Calculated properties

| Compound | Symmetry | System | Theory | Result |
|---|---|---|---|---|
| Ca1 O6 Sr1 Ti2 | Cmcm | +2% equibiaxial strain in (001), other strain components zero | PBE0 | theoretical band gap 4.10 eV |
| Hg1 S3 Se2 Zn4 | Cm | (0001) in-plane biaxial strain of -2% | DFT (PBEsol) | lattice parameter along the a axis 6.646 Å; unit-cell edge length b 3.837 Å; unit-cell edge length c 16.64 Å; D_calc 5.655 g/cm3; ⟨dNN⟩ 2.356 Å; minimum first-shell coordination distance d_min of Zn 2.304 Å |
| Ca1 F2 | P4/mmm | - | vdW-DF | relative total energy (Pnma phase taken as zero) 237.0 meV per atom |
| Zr3MoC4 | C2/m | +3% uniaxial strain along [001] | DFT (PBEsol) | N(E) within ~0.2 eV of EF 0.359 states/eV per atom; elastic strain energy 13.53 meV per atom; tension-positive uniaxial stress 12.11 GPa |